Calculated properties

detailed balance with unit sticking on r2SCAN+rVV10//rev-vdW-DF2 run on Rh(100) with adsorbed H₂O (remark: the same calculation in rev-vdW-DF2 missed its lab check on binding energies) finished: log10 of the desorption rate constant in s⁻¹ (200 °C) = 8.3, log10 of the desorption rate constant in s⁻¹ (300 °C) = 9.3, log10 of the desorption rate constant in s⁻¹ (400 °C) = 10.0
PBE0-D3(BJ)//ωB97X-D3(BJ) run on the reactant complex of the gas-phase abstraction Ru(Me-amd)2(CO)2 + CH3 → Ru(CH3NC(CH3)NCH2)(Me-amd)(CO)2 + CH4, doublet; Me-amd: N,N'-dimethylacetamidinate (remark: not checked against measurements) finished: enthalpy at 298 K relative to the separated reactants = -5.3 kJ/mol
HSE06 run on magnesium oxide (MgO), V_{O}-Ti_{Mg} pair, charge 0, spin 1, about C4v symmetry, nucleus: Mg with 5 O at 2.09 to 2.11 Å, 4.08 Å from the atom with the most spin (remark: the isotropic part lacks core polarization) finished: isotropic ²⁵Mg hyperfine coupling a = 4.43 MHz, axial ²⁵Mg hyperfine coupling b (A∥ = a + 2b) = 0.18 MHz
rev-vdW-DF2 run on NH₃ on acac-precovered Mo(321) (1.8 acac/nm²), 1.67 nm² cell, acac: acetylacetonate (remark: this method missed its lab check on clean surfaces; the layer has a lower arrangement that the search missed; the clean surface's cell may differ in width) finished: change in adsorption energy from the clean surface (positive if weaker) = 0.02 eV
PBEsol on HSE06 geometries run on 4H-silicon carbide, N_{C}-Cl_{C} pair, 4H polytype, charge -1, spin 1/2, on the hexagonal site of C and the hexagonal site of C, about C1 symmetry, nucleus: Si with 4 C at 1.88 to 1.89 Å, 2.68 Å from the atom with the most spin (remark: rough, as it's sensitive to the k-mesh; the isotropic part lacks core polarization) finished: isotropic ²⁹Si hyperfine coupling a = -35.5 MHz, axial ²⁹Si hyperfine coupling b (A∥ = a + 2b) = -1.57 MHz
ωB97M-V/SMD//B3LYP-D4 run on HF-promoted aqueous Si–F hydrolysis in Si(SiH₃)₃–F (a model cluster for Si after halogen etching), with 3 extra explicit water molecules and 1 M etchant, via an associative route (remark: this method missed its lab check) finished: electronic energy of the product complex relative to the separated reactants = -11.7 kJ/mol
rev-vdW-DF2 run on dissociation of adsorbed AlH₂(N(CH₃)₂) into adsorbed AlH(N(CH₃)₂) and an adsorbed H atom on the Al/Ru-terminated (110) surface of RuAl finished: Al-H distance in the transition state (breaking bond) = 2.46 Å, magnitude of the transition state's imaginary frequency (rigid slab) = 392 cm-1, net Bader charge on the adsorbate in the transition state = 0.63 e, zero-point correction to the forward barrier = -0.04 eV
HSE06 run on gallium nitride (GaN), Ge_{Ga}-F_{N} pair, lowest-energy structure taken separately for each charge (remark: the pair may not be bound; not checked against measurements) finished: relaxation volume (charge +3, Fermi level at the valence band top) = 8.9 Å³, relaxation volume (charge +3, Fermi level at the conduction band bottom) = 27.2 Å³, slope of the formation energy with tensile biaxial strain in the (001) plane (charge +3, Fermi level at the valence band top) = -252 meV/%, slope of the formation energy with tensile strain under uniaxial stress along [100] (charge +3, Fermi level at the valence band top, minimum over orientations) = -88 meV/%, slope of the formation energy with tensile strain under uniaxial stress along [100] (charge +3, Fermi level at the valence band top, maximum over orientations) = -82 meV/%
LC-ωPBE-D3(BJ)/SMD//B3LYP-D4 run on aqueous etch step in which H2O cleaves the Ge-Ge bond of Ge(OH)₃-GeH₃ (cluster model of Ge) with assistance from H₃PO₄, with 3 extra explicit water molecules and 1 M etchant, via an associative route (remark: this method missed its lab check) finished: Gibbs energy of the fourth intermediate relative to the separated reactants (with the bond broken and a new group on the center, 25 °C) = 169.6 kJ/mol, Gibbs energy of the product complex relative to the separated reactants (25 °C) = 25.6 kJ/mol
r²SCAN run on amorphous In-Ga-Zn oxide (In:Ga:Zn = 3:1:1), In atom (bonded to 5 O; 3.76 Å from the defect) at an O vacancy holding one H (charge +1; as H on metal; the missing O was bonded to 2 In, 1 Ga and 1 Zn; nearest metals Ga at 1.7 Å, In at 2.2 Å, In at 2.3 Å, Zn at 2.7 Å and Ga at 3.2 Å) (remark: not checked against measurements; a learned potential made the glass; includes a lasting rearrangement of the glass; without the cell's charged background, about 0.2 eV higher per unit of positive charge; with the core hole its sign may differ) finished: initial-state In 1s binding-energy shift (relative to its element's mean in the defect-free film) = 0.33 eV, initial-state In 1s binding-energy shift (relative to the same atom without the defect) = 0.01 eV
LAK on r2SCAN geometries run on low-density amorphous InGaZnO₄ (4.75 g/cm³), O atom (of a hydroxyl; neighbours Ga at 1.88 Å (which has 4 O), In at 2.14 Å (4 O); H at 0.967 Å; 0.97 Å from the defect) at two interstitial H from a split H2 (charge 0; as one H on metal and a hydroxyl; the metals nearest to either H are Zn at 1.9 Å, In at 1.9 Å, Ga at 2.4 Å, In at 2.5 Å and Zn at 3.2 Å) (remark: such values missed their lab check; a learned potential made the glass) finished: quadrupole coupling C_Q of ¹⁷O = 7.36 MHz, field-gradient asymmetry η = 0.84
GGA-PBEsol run on Cu [Fm-3m], solute Sb on the (100) surface, unreconstructed, with the step along [011], on the vicinal (9 -1 1) surface with terraces 11.4 Å wide, one Sb per 7.6 Å of step, with Sb in place of a step-edge Cu atom (remark: converged only to about 0.04 eV) finished: change in the work function from the clean surface's = 0.04 eV